aqueous equilibrium C6H22N4⁴⁺ ⇌ C6H21N4³⁺ + H⁺, ligand, in any protonation state: triethylenetetramine | ωB97M-V/SMD//B3LYP-D4 with 12 explicit outer waters plus a DLPNO-CCSD(T) correction found without them (remark: the method's mean absolute error on like measurements is 1.0 log units) | pKa at 25 °C 4.6
[Ga(C6H5N3)(H2O)5]3+ = [Ga(C6H5N3)(OH)(H2O)4]2+ + H+ (aqueous), ligand, in any protonation state: benzotriazole | ωB97M-V/SMD//B3LYP-D4 with no outer waters and a literature proton hydration energy (remark: this method missed its lab check; the method's mean absolute error on like measurements is 4.1 log units) | pKa at 25 °C -4.3 | standard Gibbs energy of reaction at 25 °C -24.3 kJ/mol
H⁺ dissociation from aqueous [NbOF4(H2O)]⁻ to form [NbOF4(OH)]²⁻ | LC-ωPBE-D3(BJ)/SMD//B3LYP-D4 with no outer waters and a literature proton hydration energy (remark: the same calculation in ωB97M-V/SMD missed its lab check; the method's mean absolute error on like measurements is 4.1 log units) | pKa at 25 °C 11.7
aqueous-phase conversion of [Ce(OH)2(H2O)5]⁺ to [Ce(OH)3(H2O)3] with release of H2O and H⁺ | PBE0-D3(BJ)/SMD//B3LYP-D4 with no outer waters and a literature proton hydration energy (remark: the same calculation in ωB97M-V/SMD missed its lab check; the method's mean absolute error on like measurements is 4.1 log units) | pKa at 25 °C 12.6